Computed values

r2SCAN run on beta-silicon nitride (P6₃/m), H at an interstitial site (Hᵢ), net charge +1 e finished: Bader charge of N (one atom 3.3 Å from the defect's centre) = -2.31 e
PBEsol on rescaled r2SCAN geometries run on WC (P-6m2), free-standing 0.76 nm thick (10-10) film, 6 atomic layers, unlike faces with the top one C-terminated (remark: a lower magnetic state may have been missed; functionals differ widely on its moments) finished: density of states at the Fermi level = 0.643 states/(eV atom)
r2SCAN run on melt-quenched amorphous InGaZnO₄ (quench rate 270 K/ps), In atom (bonded to 5 O; 3.03 Å from the defect) at an O vacancy holding one H (charge -1; as H on metal; the missing O was bonded to 1 In, 1 Ga and 2 Zn; nearest metals Zn at 1.8 Å, In at 2.0 Å, Ga at 2.2 Å, Zn at 2.3 Å and In at 3.4 Å) (remark: not checked against measurements; a learned potential made the glass; it may ionize in a larger cell; metals trap two of the electrons, and in HSE06 such forms are almost never as stable as charge +1; includes a lasting rearrangement of the glass; without the cell's charged background, about 0.2 eV higher per unit of positive charge; with the core hole its sign may differ) finished: initial-state In 1s binding-energy shift (relative to its element's mean in the defect-free film) = 0.16 eV, initial-state In 1s binding-energy shift (relative to the same atom without the defect) = -0.17 eV
transition-state theory on r2SCAN+rVV10 run on P2O5-SiO2 glass with an atomic ratio Si:P of 8:1 (model composition Si₃₂P₄O₇₄), reaction P-O + NH3 → P-NH2 + H-O of one molecule with one P-O bond, one representative bond, r = 1.57 Å, attacked atom P (neighbors O ×4), leaving atom O (neighbors P ×1, Si ×1, bond angle 134°) (remark: not checked against measurements; the glass is a bond-switching model; may be several orders of magnitude too high; the highest of 2 saddles; the H passes by way of another atom; a higher saddle may lie on the way; no tunnelling or back reaction) finished: log10 of the rate constant in s⁻¹ (once the molecule is beside the bond, 25 °C) = -19.0, log10 of the rate per bond in s⁻¹ (in equilibrium with the gas at 1 bar, 25 °C) = -19.1
PBE0-D3(BJ)/SMD//B3LYP-D4 with no outer waters run on the aqueous conversion of [Sn(OH)5(H2O)]⁻ (octahedral, singlet) to [Sn(OH)5]⁻ (trigonal bipyramidal, singlet), balanced by liquid water (remark: not checked against measurements) finished: standard Gibbs energy change at 25 °C = -7.2 kJ/mol
PBEsol run on supported Ru_5 cluster on bare RuO₂(110), lowest-lying isomer found, unreacted with the support (remark: the same calculation in r2SCAN+rVV10 missed its lab check; the slab's magnetism may be an artefact) finished: binding energy per atom against isolated adatoms (positive if bound) = 1.32 eV, energy to detach one atom as an isolated adatom = 1.71 eV, energy per atom relative to the bulk metal = 1.75 eV, binding energy per atom against free atoms (positive if bound) = 6.01 eV
transition-state theory on ωB97M-V//r2SCAN+rVV10 run on a-Al₂O₃ slab with 7.2 surface OH per nm², reaction O-H* + Ru(cymene)(chd) → O-Ru(chd)(cymene·H)* (Ru(cymene)(chd) = (1,3-cyclohexadiene)(p-cymene)ruthenium), cell footprint 1.11 nm², gas pressure set to 10 Pa (remark: r2SCAN+rVV10 missed its lab check on sticking probabilities; a lower path may exist; an approximate top, which may be no true saddle; crowded by its periodic images; includes a surface proton's move; one patch of a glass that a learned potential made; the product can fall back, so it assumes a further step that takes 1 s; the slab has a lower form) finished: log10 of the net rate per site in s⁻¹, ignoring competing reactions (150 °C) = -17.1, log10 of the net rate per site in s⁻¹, ignoring competing reactions (250 °C) = -16.1, log10 of the net rate per site in s⁻¹, ignoring competing reactions (350 °C) = -16.0, log10 of the net rate per site in s⁻¹, ignoring competing reactions (450 °C) = -16.0
PBEsol ΔSCF on r2SCAN+rVV10 geometries run on low-cristobalite SiO₂ (101) facet terminated by single silanols at 4.9/nm², Hf atom (in a molecule with no bond to the surface; bonded to 3 N and 5 C) of intact adsorbed HfCp(NMe2)3, coverage 0.61 × 10¹⁴ cm⁻² (remark: its lab check passed, but had no case like this; its calibration, in a metal, may not carry over; less sure for a transition metal in a compound) finished: core-level Hf 4f7/2 binding energy (from the vacuum level of the adsorbate-free surface, calibrated to one measured line) = 20.93 eV
PBEsol + Boltzmann transport with a constant relaxation time run on YCuIn (P6̄2m), geometry optimized at the r²SCAN level (remark: the same calculation in r2SCAN missed its lab check on Hall coefficients for a constant mean free path; so anisotropic that a polycrystal's value can lie far from the mean) finished: ordinary weak-field Hall coefficient at 295 K (negative if electron-like) (field along a) = 2.31 ×10⁻¹⁰ m³/C, ordinary weak-field Hall coefficient at 295 K (negative if electron-like) (field along c) = 20.3 ×10⁻¹⁰ m³/C, ordinary weak-field Hall coefficient at 295 K (negative if electron-like) (averaged over directions) = 8.31 ×10⁻¹⁰ m³/C
r2SCAN-D4//ωB97X-D3(BJ) run on gas-phase ion-pair formation e⁻ + InBr3(NCMe) → InBr2(NCMe)⁺ + Br⁻ + e⁻, NCMe: acetonitrile (remark: not checked against measurements) finished: thermochemical threshold energy at 0 K = 6.64 eV
r2SCAN run on isolated Mo atom dissolved in a-SiOₓ of composition x = 1.5, q = 0 e, averaged over the simulation cells (remark: the glass is a bond-switching model) finished: net spin moment (at the start of migration) = 0 μB, distance from Mo to its nearest atom (at the start of migration) = 2.20 Å, strain energy of the glass (at the start of migration) = 4.49 eV
ωB97X-V run on product complex for the gas-phase ligand-exchange reaction MoF₅ + Al(CH₃)₃ → Mo(CH₃)F₄ + Al(CH₃)₂F, doublet spin state finished: F-Al distance (additional bond between the two reactants) = 1.88 Å, F-Al Mayer bond order (additional bond between the two reactants) = 0.47, total Hirshfeld charge on the first reactant's atoms = -0.07 e, net spin population on the first reactant's atoms = 0.95
RPBE on r2SCAN+rVV10 geometries run on one In atom adsorbed on free-standing monolayer h-BN with a six-atom (one-ring) hole whose 6 rim atoms are each capped by one H (remark: not checked against measurements) finished: barrier to pass through the sheet from where it lands = 1.43 eV
HSE06 (partly with r2SCAN force constants) + T-matrix and Boltzmann transport run on diamond cubic silicon (Fd3̄m), substitutional Te (TeSi), defects of charge +2 at 1 × 10²⁰ cm⁻³, no scattering by free electrons or holes (remark: the same calculation in r2SCAN missed its lab check on dopants that give free carriers) finished: lattice thermal conductivity at 300 K (free paths limited by boundaries to 20 nm) = 13.6 W/(m K), lattice thermal conductivity at 300 K (free paths limited by boundaries to 100 nm) = 25.4 W/(m K), lattice thermal conductivity at 300 K (free paths limited by boundaries to 1000 nm) = 37.7 W/(m K)
HSE06 run on Si vacancy near the interface of SiO2 on 4H-SiC(11-20), site coordinated to 4 C in the 4H-SiC layer, at a distance of 6.8 Å from interface 2 (remark: one site in one model; the defect moves or rebonds away from this site; this method missed its lab check) finished: isotropic C-13 hyperfine coupling of the atom with the most spin (charge state 0) = 62.1 MHz
RPBE on rescaled rev-vdW-DF2 geometries run on layer of atomic F on the Ni/Si-terminated NiSi(111) surface, axes b < a < c, 10.4 F atoms/nm² (remark: the same calculation in rev-vdW-DF2 missed its lab check on pure metals; metastable, as a structure with a displaced host atom lies lower) finished: mean adsorption energy per F atom (F taken from gaseous HF minus ½ H2, negative if exothermic) = -0.97 eV